Computed values

| compound | space group | system | method | remark | result |
|---|---|---|---|---|---|
| Hg2NiTeO6 | R-3 | Cd substituting for Hg, 1 in 8 | r2SCAN+rVV10 | not the ground state | net magnetic moment of the simulation cell (spin only) 8 μ_B; largest on-site spin moment 1.700 μ_B |
| B4Zr3 | Immm | (010) surface plane, slab thickness = 8.8 Å | DFT (PBEsol) | - | computed bandgap 0.00 eV |
| Cu4Te2S | P21/m | neutral Cu vacancy (site 2 of 3), 28-atom cell | DFT (r2SCAN) | - | avg. 1NN radial relaxation around the defect (+ outward, − inward) -0.180 angstrom; maximum host-atom displacement 0.424 angstrom |
| Cl4Mn | P2/c | neutral chlorine self-interstitial (Cl_i), cell size N_atoms = 30 | DFT (r2SCAN) | - | computed widest band gap in the vicinity of the Fermi level 0.475 eV; computed E_gap (HOMO-LUMO) 0.475 eV |
| VNi3 | Pmmn | (001) surface, 8.7 Å film | DFT (r2SCAN) | - | DOS near EF (about ±0.2 eV) 0.902 states/eV per atom |
| Hf8NbC6 | C2/m | - | DFT (PBEsol) | - | average distance d_avg from Hf to the 3 nearest atoms 2.245 angstrom; average distance d_avg from Nb to the 3 nearest atoms 2.294 angstrom |
| CaYO4 | Cm | (010) surface, 5.6 Å film | DFT (PBEsol) | - | E_vac − EF 4.91 eV |
| C4TaTiWZr | Cm | - | hybrid DFT (HSE06) | - | formation energy per atom -0.68 eV atom⁻¹ |
| ordered Cs1.5Rb0.5TeCl4Br2 | P-4m2 | - | DFT (PBEsol) | - | vL (polycrystal) 2.264 km/s; isotropic aggregate VS 1.277 km/s; Debye temperature (elastic) 132.3 K |
| CuH2K | C2/m | (110) surface plane, slab thickness = 8.3 Å | DFT (r2SCAN) | - | specific surface energy 0.43 J/m^2 |
| CuTa2W | - | film, in (110) orientation,, approx. thickness 9 Å, Pt instead of the outermost Cu | hybrid DFT (HSE06) | - | E_vac − EF 5.00 eV |
| AlCuPdZn | P4mm | indium replacing zinc (InZn), 1 out of 8 | DFT (r2SCAN) | - | lattice parameter a 3.023 angstrom; lattice parameter c 5.972 angstrom; average distance from the impurity site to the 14 nearest atoms 2.846 angstrom; relative change in mean atomic volume 1.928 % |
| CuIrZr | Cmcm | - | DFT (PBEsol) | - | lowest ω_opt(Γ) (< 0 if imaginary) 92.74 cm^-1 |
| Ru5Rh2Al7 | P2/m | Ag substituting for Ru (site 2 of 3), 1 in 10 | hybrid DFT (HSE06) | - | substitution energy E_sub 0.56 eV |
| AgCa2In5 | I4/mmm | neutral indium monovacancy (VIn) (next to 4 Ca and 8 In), 32-atom supercell, elemental reference states | r2SCAN+SOC | - | defect formation energy 0.87 eV |
| CaCuO8W2 | P-1 | neutral copper on the tungsten site (CuW), cell size N_atoms = 36 | DFT (r2SCAN) | - | avg. 1NN radial relaxation around the defect (+ outward, − inward) 0.007 angstrom; maximum host-atom displacement 0.376 angstrom |